Calculated properties

compound  space group  functional  electron-phonon coupling λ in r2SCAN
FN$_2$Ti$_2$  I4/mmm  linear response in r²SCAN  0.61